Formula	Symmetry	System	Functional	Remark	Migration barrier for diffusion in three dimensions (without zero-point energy) [eV]	Migration barrier for diffusion in three dimensions (with zero-point energy) [eV]
VSi2 (vanadium disilicide)	P6_222	interstitial B (B_i) diffusion	DFT-r2SCAN	not checked against measurements; reaching this path from the most stable site may cost more	2.43	2.39